Formula, Space group, Theory, Remark, Mixing energy relative to CmO and CdO in the Fm-3m structure [meV per atom]
Cm3CdO4, Pm-3m, LDA+U+SOC, not the ground state; doubtful: it includes the strain energy of another functional's geometry, -12.10